## orthorhombic ZrSn2 (space group Cmcm), (0 6 1) facet
r2SCAN meta-GGA results
γ_surf: 0.98 J m-2